Calculated properties

| crystal | symmetry | case | functional | total spin magnetic moment of the cell [μ_B] | highest spin moment of any atom [μ_B] |
|---|---|---|---|---|---|
| Al5InSc2N8 | Pm | neutral aluminum vacancy (site 2 of 5), supercell size: 32 atoms | r2SCAN | 3 | 0.632 |